{"compound": "hexagonal gallium nitride", "system": "pair made of Cd at the Ga position and interstitial Li, charge +1, spin 1/2, about Cs symmetry, nucleus: Ga with 4 N at 1.92 to 2.00 Å and 1 Li at 2.41 Å, 5.25 Å from the atom with the most spin, mean of 2 alike", "method": "HSE06", "⁶⁹Ga quadrupole coupling constant [MHz]": 16.9, "EFG asymmetry (V_xx − V_yy)/V_zz": 0.64, "spin-up minus spin-down electron count in the atom's Voronoi cell [electrons]": 0.001, "s-orbital spin population in the atom's PAW sphere [electrons]": -0.001, "p-orbital spin population in the atom's PAW sphere [electrons]": 0.002, "atomic d spin population ρ_d (PAW sphere) [electrons]": 0.003}